r2SCAN+D3(BJ) predicts that 2H-NbS2 [P63/mmc] (+2.25% shear strain between [1-100] and [0001]) has an average nearest-neighbor distance of 2.469 angstrom, a shortest S–neighbor distance in the first coordination shell of 2.469 angstrom and a distance from S to its farthest first-shell neighbor of 2.475 angstrom.

DFT (r2SCAN) gives Ca6S5Se [C2/m] (-3% uniaxial strain along [100], other dimensions held) an average nearest-neighbor distance of 2.802 angstrom, a shortest Ca–neighbor distance in the first coordination shell of 2.765 angstrom and a distance from Ca to its farthest first-shell neighbor of 2.898 angstrom.

DFT (r2SCAN) gives Ta2ScLaO8 [C2, #5] (-3% biaxial (100) strain at constant perpendicular cell length) an average nearest-neighbor distance of 1.950 angstrom, a shortest Sc–neighbor distance in the first coordination shell of 2.132 angstrom and a distance from Sc to its farthest first-shell neighbor of 2.464 angstrom.

DFT (r2SCAN) predicts that Cs2NaInI4 [P2/m] (+3% biaxial strain in the (001) plane, other dimensions held) has an average nearest-neighbor distance of 3.582 angstrom, a shortest In–neighbor distance in the first coordination shell of 3.582 angstrom and a distance from In to its farthest first-shell neighbor of 3.590 angstrom.

DFT (PBEsol) gives V2WC2Si [P63/mmc, #194] (at the lattice parameters of WTi2C2Si) an average nearest-neighbor distance of 2.178 angstrom and an average V-site bond length (3 nearest neighbors) of 2.048 angstrom.

DFT (r2SCAN) gives Y2Pt3PdSi2 [P3m1] (on the lattice of Y2Pt3PdGa2) an average nearest-neighbor distance of 2.689 angstrom and an average Si-site bond length (6 nearest neighbors) of 2.606 angstrom.

hybrid DFT (HSE06) gives Zn6SeSTe4 [I222, #23] (-2.4% biaxial (010) strain at constant perpendicular cell length) an average nearest-neighbor distance of 2.526 angstrom, a shortest S–neighbor distance in the first coordination shell of 2.416 angstrom and a distance from S to its farthest first-shell neighbor of 2.416 angstrom.

DFT (PBEsol) gives Be2RbBO3F2 [R32, #155] (at the lattice parameters of KBe2BO3F2) an average nearest-neighbor distance of 1.595 angstrom and an average Rb-site bond length (6 nearest neighbors) of 2.765 angstrom.

DFT (r2SCAN) gives PtFeF6 [R-3, #148] (at the lattice parameters of CuPtF6) (remark: doubtful: two programs disagree under PBEsol) an average nearest-neighbor distance of 1.956 angstrom.

hybrid DFT (HSE06) predicts that MnNaSb [P4/nmm, #129] (-1.5% [100] uniaxial strain, lateral dimensions fixed) has an average nearest-neighbor distance of 2.919 angstrom, a shortest Mn–neighbor distance in the first coordination shell of 2.814 angstrom and a distance from Mn to its farthest first-shell neighbor of 2.830 angstrom.

DFT (PBEsol) gives LaInSe2 [R-3m] (on the lattice of YInSe2) an average nearest-neighbor distance of 2.978 angstrom and an average La-site bond length (6 nearest neighbors) of 2.935 angstrom.

DFT (r2SCAN) predicts that BaCu2O2 [I41/amd] (+4.5% shear strain between [001] and [100]) has an average nearest-neighbor distance of 1.986 angstrom, a shortest O–neighbor distance in the first coordination shell of 1.821 angstrom and a distance from O to its farthest first-shell neighbor of 1.831 angstrom.

DFT (PBEsol) predicts that CaSn2Te3 [Immm] (on the lattice of CaPb2Te3) has an average nearest-neighbor distance of 3.200 angstrom and an average Sn-site bond length (6 nearest neighbors) of 3.201 angstrom.

hybrid DFT (HSE06) gives BaAgAuSe2 [Cmme] (on the lattice of BaAgAuS2) an average nearest-neighbor distance of 2.631 angstrom and an avg. 1NN shell distance (Se site) of 2.409 angstrom.

DFT (r2SCAN) predicts that alpha-PbO2 [Pbcn, #60] (applied [001]–[100] shear of +3.6%) has an average nearest-neighbor distance of 2.137 angstrom, a shortest O–neighbor distance in the first coordination shell of 2.126 angstrom and a distance from O to its farthest first-shell neighbor of 2.256 angstrom.

DFT (r2SCAN) predicts that Ba2In2O5 [P4/mmm] (on the lattice of Ba2Sc2O5) has an average nearest-neighbor distance of 2.244 angstrom and an average In-site bond length (5 nearest neighbors) of 2.087 angstrom.